[DD-PBE0 on r2SCAN geometries] additional copper atom in an amorphous Si-rich SiN:H matrix with 13 atomic percent hydrogen, mean over cells' lowest sites (remark: not checked against measurements; the glass is a bond-switching model; the guest binds to a flaw of the glass in some cells): (1+/1-) defect level above the top of the valence band = 2.31 eV
[r2SCAN meta-GGA] monoclinic β-Ga₂O₃ (C2/m) with 2.78% of the O atoms replaced by I (1.6×10²¹ cm⁻³), periodic array of neutral dopants, site beside 3 Ga (1 of them tetrahedral), at the undoped r2SCAN lattice (remark: the same calculation in HSE06 missed its lab check; forms that distort the whole host were lower): Δm*_opt/m*_opt due to SOC (rigid-band undoped host, same electron count) = 0.0 %
[transition-state theory on rev-vdW-DF2//r2SCAN+rVV10] β-Si₃N₄(0001) surface terminated with 6.0 OH nm⁻² and 6.0 NH nm⁻², reaction O-H* + Ru(chd)(CO)3 → O-Ru(CO)3(chd·H)* (Ru(chd)(CO)3 = tricarbonyl(1,3-cyclohexadiene)ruthenium), 1.50 nm² cell, gas at 10 Pa (remark: this method missed its lab check on sticking probabilities; a lower path may exist; the slab has a lower form; with estimated vibrations): log10 of the forward rate constant from the adsorbed state (s⁻¹) at 250 °C = 1.7
[optB86b-vdW on r2SCAN geometries] V2N (P-31m), Co on N's site, the lowest of the inequivalent sites, rich limits set by the pure elements or spontaneous vacancies, ignoring other compounds (remark: not checked against measurements): heat of solution of bulk cobalt at the V-rich limit = 2.12 eV, heat of solution of bulk cobalt at the N-rich limit = 5.40 eV
[BEEF-vdW on rev-vdW-DF2 geometries] clean Mo(110), ordered monolayer of the phosphonic acid C6H7O3P (R-PO(OH)2 → RPO3H* + ½ H2, R = phenyl), 3.58 molecules per nm², 1 per cell (remark: not checked against measurements): per-molecule reaction energy ΔE_r (from the uncoated surface and gaseous reactant, ΔE_r < 0 favorable) = -2.49 eV, bare-substrate work function = 4.79 eV
[r2SCAN meta-GGA] amorphous oxide of In and Ga in the atomic ratio 1:5, O atom (bonded to 3 Ga; 2.55 Å from the defect) at interstitial H (charge +1; as a hydroxyl; nearest metals Ga at 2.5 Å, Ga at 2.5 Å, Ga at 2.7 Å, Ga at 2.8 Å and Ga at 3.1 Å) (remark: not checked against measurements; a learned potential made the glass; without the cell's charged background, about 0.2 eV higher per unit of positive charge; with the core hole its sign may differ): initial-state O 1s core-level shift (CLS) from the mean O binding energy in the defect-free film = 0.35 eV, initial-state contribution to the O 1s binding energy shift, referenced to the same atom with no defect present = 0.15 eV
[DFT-LDA] P21/c ZrO₂ co-doped with 6.25% Gd and 3.12% Ge on the cation sublattice, charge-compensated by vacancies on 1.56% of O sites, stress-free, one quasi-random Zr29Gd2GeO63 cell (remark: not checked against measurements): energy difference from the polar Pca2_1 phase, E − E(Pca2_1) = -22.0 meV per formula unit
[CCSD(T)//ωB97X-D3(BJ)] gas-phase ion-pair formation e⁻ + Si(NHMe) → Si⁻ + NHMe⁺ (rearranged) + e⁻ (remark: not checked against measurements): thermodynamic threshold (T = 0 K) = 8.70 eV
[r2SCAN+rVV10] borosilicate glass with an atomic ratio B:Si = 4:15 (modeled as Si₃₀B₈O₇₂), reaction B-O + NH3 → B-NH2 + H-O of one molecule with one B-O bond, at one 1.37 Å bond picked for a low transition state, with the attacked B bonded to 3 O, and the leaving O to 1 B and 1 Si at an angle of 124° to the bond, at the transition state (remark: the glass is a bond-switching model): imaginary frequency (rest of the glass fixed) = 709 1/cm, B···O separation of the attacked centre and the leaving atom = 2.14 Å, distance between the attacked B and the N of the molecule = 1.53 Å, r(N_mol···H_transferred) = 1.16 Å, O···H distance (leaving atom to transferred atom) = 1.36 Å
[PBE0-D3(BJ)//ωB97X-D3(BJ)] dissociative electron attachment to gas-phase TiF₄ yielding TiF₃⁻ + F (remark: not checked against measurements): thermodynamic threshold (T = 0 K) = 4.70 eV
[ωB97M-V//ωB97X-D3(BJ)] cleavage of free PO(OH)⁺ into P(OH) and O with the charge retained on the O fragment (remark: not checked against measurements; unsure, as CCSD(T) disagrees): ΔE_diss(0 K) = 10.03 eV
[LAK on r2SCAN geometries] In-Ga-Zn oxide (amorphous, 5:1:3 metal atomic ratio), O atom (bonded to 3 In and 1 Zn; 3.55 Å from the defect) at interstitial H (charge -1; as a hydroxyl; nearest metals Zn at 2.6 Å, In at 2.8 Å, In at 2.9 Å, In at 3.1 Å and In at 3.1 Å) (remark: such values missed their lab check; a learned potential made the glass; metals trap two of the electrons, and in HSE06 such forms are almost never as stable as charge +1; includes a lasting rearrangement of the glass; the sign means little, as η is near 1): C_Q(¹⁷O) = 2.34 MHz
[BEEF-vdW on rescaled rev-vdW-DF2 geometries] subsurface interstitial N under the Al-terminated Al3Ta(110) surface, 1.4 N atoms/nm², most stable site 2.15 to 4.3 Å deep (remark: the same calculation in rev-vdW-DF2 missed its lab check on pure metals): reaction energy ΔE for NH₃(g) → absorbed N + 3/2 H₂(g) (ΔE < 0 exothermic) = 1.45 eV, energy relative to the adsorbed state N* = 1.37 eV
[RPBE + Boltzmann transport] Mo₃B₂ (molybdenum boride) (P4/mbm) (remark: the same calculation in r2SCAN missed its lab check): a-axis electron mean free path at 295 K, ρλ/ρ_ph = 4.06 nm, λ_c at 295 K, electron mean free path from (ρλ)_c/ρ_ph,c = 3.52 nm, a-axis electron mean free path at 295 K (current-weighted average) = 4.51 nm, current-weighted electron mean free path along the c axis at 295 K = 4.03 nm
[PBE0-D3(BJ)//ωB97X-D3(BJ)] gas-phase EI fragmentation SnHF₂ + e⁻ → [SnHF]⁺ + F + 2e⁻ (remark: not checked against measurements): thermodynamic threshold (T = 0 K) = 12.75 eV
[HSE06-D3(BJ)//r2SCAN+rVV10] hydroxylated α-cristobalite SiO₂(101) surface with a single-silanol density of 4.9 OH/nm², etch step (*CH2)2(*O)SiF + H(g) → (*CH2)(*O)SiF• + *CH3 (H• breaking the Si-C back bond, from the C side; CH2 in place of two of the site's O neighbours), 1.63 nm² cell (remark: not checked against measurements; the product probably lies well above its usual form): reaction energy relative to the separated reactants = -0.13 eV